ZnCs2Cl2F3 (space group Cmmm, #65) by LDA (remark: doubtful: the cell and its end members may not have kept one structure) => energy relative to the composition-weighted average of Cs2ZnF5 and Cs2ZnCl5 in their P4/mmm forms -66.88 meV/atom
ZnCs2Cl4F (space group P4/mmm, #123) by PBEsol (remark: doubtful: the cell and its end members may not have kept one structure) => energy relative to the composition-weighted average of Cs2ZnF5 and Cs2ZnCl5 in their P4/mmm forms 22.30 meV/atom